DFT results

hexagonal ScSe [#194] by PBEsol → DOS within ~0.4 eV of E_F 0.680 states/eV per atom
orthorhombic ZnGaSnSb₃ [#44], neutral Sb-on-Sn antisite defect, 30-atom cell by PBEsol → DOS within ~0.4 eV of E_F 0.139 states/eV per atom
rhombohedral ordered Ga₀.₇₅Al₀.₂₅P₀.₅Sb₀.₅ [#160], Zn at the Ga position (site 1 of 3), 1 in 12 by SOGGA → DOS within ~0.4 eV of E_F 0.111 states/eV per atom
La2Pt4Ga3Al [P-4m2], Ca substituting for La, 1 in 8 by HSE06 → DOS within ~0.4 eV of E_F 0.485 states/eV per atom
tetragonal PdNiGe [#129], Bi at the Pd position, 1 in 8 by LAK → DOS within ~0.4 eV of E_F 0.390 states/eV per atom
orthorhombic Hf₂ZrRu₃Ge₂Si [#38] by r2SCAN → DOS within ~0.4 eV of E_F 0.416 states/eV per atom
tetragonal HfTiMoCu [#99], neutral Hf-site vacancy, 32-atom cell by HSE06 → DOS within ~0.4 eV of E_F 0.711 states/eV per atom
HfZr2Co3 [P-3m1], Mn substituting for Zr (site 1 of 3), 1 in 12 by r2SCAN+rVV10 → DOS within ~0.4 eV of E_F 0.491 states/eV per atom, degree of spin polarisation around E_F 58.37 %, M_tot per cell 20.63 μB, highest spin magnetic moment among all atomic sites 3.903 μB
trigonal Ti₅MoC₄Si₂ [#156], neutral Ti-on-Mo antisite defect, 48-atom cell by HSE03 → DOS within ~0.4 eV of E_F 0.270 states/eV per atom
tetragonal V₂FeIr₉ [#123], neutral Fe-on-vanadium antisite defect, 48-atom cell by r2SCAN (remark: not the ground state) → DOS within ~0.4 eV of E_F 0.672 states/eV per atom, degree of spin polarisation around E_F 15.44 %, M_tot per cell 19.3 μB, highest spin magnetic moment among all atomic sites 3.370 μB
Ru3CoNi2Al6 [I4/mmm] by optB88-vdW → DOS within ~0.4 eV of E_F 0.274 states/eV per atom
tetragonal Pt₄Pd₄Bi [#139], neutral H in an interstitial position, 27-atom cell by PBEsol → DOS within ~0.4 eV of E_F 0.936 states/eV per atom
hexagonal Sc₃Zr [#187], Nb at the Zr position, 1 in 9 by r2SCAN+SOC → DOS within ~0.4 eV of E_F 1.513 states/eV per atom
trigonal Y₄CNS₂ [#164] by PBEsol → DOS within ~0.4 eV of E_F 0.247 states/eV per atom
Pd, substitutional Nb, 1 in 27 by HISS → DOS within ~0.4 eV of E_F 0.948 states/eV per atom
orthorhombic NbW₃Mo₈ [#65] by optB88-vdW → DOS within ~0.4 eV of E_F 0.592 states/eV per atom
CuO [P42/mmc], Pd substituting for Cu, 25% Pd by optB88-vdW → DOS within ~0.4 eV of E_F 0.562 states/eV per atom
trigonal ZrMoCN [#143], neutral Mo-on-Zr antisite defect (3-fold site), 36-atom cell by MS1 → DOS within ~0.4 eV of E_F 0.382 states/eV per atom
tetragonal UOTe [#129], S at the O position, 1 in 8 by HSE06 → DOS within ~0.4 eV of E_F 0.063 states/eV per atom, degree of spin polarisation around E_F 36.12 %, M_tot per cell 16.05 μB, highest spin magnetic moment among all atomic sites 1.694 μB
L21 NbNi₂Sn, Ga at the Sn position, 1 in 8 by optPBE-vdW (remark: doubtful) → DOS within ~0.4 eV of E_F 0.608 states/eV per atom
rhombohedral Sc₈As₃PTe₃ [#166] by PBEsol → DOS within ~0.4 eV of E_F 0.556 states/eV per atom
hexagonal Hf₆PtIn₂ [#189], neutral In-site vacancy, 27-atom cell by r2SCAN → DOS within ~0.4 eV of E_F 0.845 states/eV per atom
NbWGeSi3 [P4mm], neutral W vacancy, 24-atom cell by vdW-DF3-opt1 → DOS within ~0.4 eV of E_F 0.330 states/eV per atom
BaCa2LaNi [P4/mmm], neutral Ni vacancy, 30-atom cell by BLYP → DOS within ~0.4 eV of E_F 1.055 states/eV per atom
monoclinic ordered YNiAl₁.₅Ga₀.₅ [#8] by PBEsol → DOS within ~0.4 eV of E_F 0.459 states/eV per atom, modulus of rigidity (Hill average) 58.36 GPa, Hill-averaged Young's modulus 146.2 GPa, Γ-point frequency of the computational cell's topmost phonon branch 365.5 cm-1, mixing enthalpy with respect to Cmcm YNiGa₂ and Cmcm YNiAl₂ -1.012 meV per atom, ν_VRH 0.253
trigonal TiNbMo [#156], W at the Mo position, 1 in 9 by r2SCAN → DOS within ~0.4 eV of E_F 1.079 states/eV per atom
NbReS4 [P-1] by rVV10 → DOS within ~0.4 eV of E_F 0.379 states/eV per atom
tetragonal CaLaRh₂ [#123] by r2SCAN+SOC → DOS within ~0.4 eV of E_F 0.412 states/eV per atom
trigonal Ca₂MgCu₂ [#164], Cd at the Mg position, 1 in 6 by GAM (remark: doubtful: it relaxed to a cell whose proportions differ from the given one's by over 8%) → DOS within ~0.4 eV of E_F 0.692 states/eV per atom
orthorhombic Ba₂Pd₄ZnIn₃ [#21], neutral Pd-site vacancy (site 2 of 3), 30-atom cell by r2SCAN → DOS within ~0.4 eV of E_F 0.510 states/eV per atom
orthorhombic Ti₄N₃ [#65], neutral native Ti interstitial, 28-atom cell by HSE06 → DOS within ~0.4 eV of E_F 0.367 states/eV per atom
Sn5HgSe6 [C2/m] by vdW-DF-C09 → DOS within ~0.4 eV of E_F 0.238 states/eV per atom